Simulation summary

Crystal & Space group & Case & Functional & Result \\
\hline
AuKRbSb & #40 & - & r2SCAN meta-GGA & conduction-band effective mass 0.42 m0 \\
WMoRu5Cu & Amm2 & on the lattice of WMoRu5Ag & r2SCAN+SOC & density of states within about 0.2 eV of the Fermi energy 0.797 states/eV per atom \\
hexagonal MoP & - & - & PBEsol+DMFT & maximum dynamically screened moment of a d shell in the paramagnetic state 0.078 Bohr magnetons; maximum equal-time d-shell moment 1.714 Bohr magnetons; mass enhancement m*/m 1.089 \\
LuNNiSi & #129 & - & SevenNet-l3i5 (machine-learned potential) & Hill shear modulus 34.79 GPa; aggregate Young's modulus Y (VRH) 97.19 GPa; elastic stiffness c11 170.9 GPa; elastic stiffness c12 132.8 GPa; elastic stiffness c13 137.4 GPa; elastic stiffness c33 306.2 GPa \\
Al3As2InNP & #38 & - & DFT-LDA & density of states within about 0.4 eV of the Fermi energy 0.168 states/eV per atom \\
In8P3As4Sb & Pm & - & PET-OMAD-S (machine-learned potential) & θD from the mean sound velocity 239.1 K \\
AsB3In2P4 & #160 & - & r2SCAN meta-GGA & ΔEf 0.0 eV atom⁻¹ \\
CZn2 & #194 & at the lattice parameters of Al2C & r2SCAN meta-GGA & lowest zone-center optical phonon frequency (negative if imaginary) 23.16 1/cm \\